| Formula | Space group | Method | Result |
|---|---|---|---|
| RbSrPO₄ | Pnma, No. 62 | r²SCAN | electron band mass 0.46 m_0 |
| Y₂CuSn₃ | Fmmm, No. 69 | r²SCAN | DOS at E_F 0.32 per eV per atom |
| Ba₂MnNbS₆ | Fm3̄m, No. 225 | r²SCAN | shortest Mn–S bond length 2.42 Å; shortest Nb–S bond length 2.43 Å; shortest Ba–S bond length 3.43 Å |
| Na₄Bi₃MnS₈ | R3̄m, No. 166 | r²SCAN | Mn-projected spin moment magnitude from a calculation with spin-orbit coupling 3.99 μ_B; net spin magnetic moment including spin–orbit interaction 3.99 μB per formula unit |